Calculated properties

Tl2Te3 [C2/c] was studied in r2SCAN+rVV10, where its 6s orbital population per Tl atom (occupied states) equals 1.9, its occupied Tl 6s band center relative to the valence band maximum equals -4.99 eV, its 6p orbital population per Tl atom (occupied states) equals 1.1, its 5s orbital population per Te atom (occupied states) equals 1.8, its occupied Te 5s band center relative to the valence band maximum equals -10.75 eV and its 5p orbital population per Te atom (occupied states) equals 4.1.

LaCo2Ga [R-3m] was studied in r²SCAN, where its 4s orbital population per Ga atom (occupied states) equals 1.2, its occupied Ga 4s band centre relative to EF equals -7.22 eV, its 4p orbital population per Ga atom (occupied states) equals 2.7 and its occupied Ga 4p band centre relative to EF equals -2.75 eV.